DFT results

Q: What does r2SCAN meta-GGA give for SrMgIn2 in Cmcm?
A: The ε1 at 633 nm is -4.2 and the imaginary part of the dielectric function at 633 nm is 21.

Task: estimate the r2SCAN+U result for SrPuCl6 in R-3.
Answer: valence band edge splitting ΔEv between spin channels 0.37 eV and onset of opposite-spin states above the bottom of the conduction band 1.07 eV

Task: estimate the r2SCAN meta-GGA result for Nb6AuAl in Pm-3.
Answer: Nb atomic magnetic moment μ(Nb) 0.18 μB and Au atomic magnetic moment μ(Au) 0.08 μB

Task: estimate the r2SCAN meta-GGA result for TaBe12 in I4/mmm.
Answer: average interband contribution to Im(ε) in the 800–2500 nm range 23

Q: What does r2SCAN meta-GGA give for VNi4Ir in C2/m?
A: The bulk modulus B is 246 GPa.

Task: estimate the r2SCAN meta-GGA result for ScPtIn in P-62m.
Answer: Im ε_inter at ħω = 3 eV 13 and Im ε_inter at ħω = 5 eV 9.4

Q: What does r2SCAN+rVV10 give for Li2AgLaBr6 in R3?
A: The E_above_hull is 60 meV atom⁻¹, the cohesive energy is 3.59 eV atom⁻¹ and the density is 4.50 g/cm^3.

Task: estimate the r2SCAN meta-GGA result for TaNb2W in P4/mmm.
Answer: g(EF) 1.08 per eV per atom

Task: estimate the r2SCAN+SOC result for ordered PbZr0.5Ti0.5O3 in P4mm.
Answer: SOC-corrected r2SCAN band gap 2.07 eV

Task: estimate the r2SCAN meta-GGA result for CeCdTl in P6_3/mmc.
Answer: product of resistivity and electron mean free path along the least favourable axis 51.4 ×10⁻¹⁶ Ω m²

Task: estimate the r2SCAN meta-GGA result for NaTl2AlF6 in R-3m.
Answer: conduction-band effective mass parallel to the ab plane 0.97 m_e and electron effective mass along c 2.5 m_e

Q: What does r2SCAN meta-GGA give for BaCr6S8 in R-3?
A: The occupation n_5p per Ba atom is 6.0, the occupied Ba 5p band centre relative to the VBM is -13.51 eV, the occupation n_3d per Cr atom is 4.8, the occupied Cr 3d band centre relative to the VBM is -2.66 eV, the occupation n_3p per S atom is 4.8 and the occupied S 3p band centre relative to the VBM is -3.97 eV.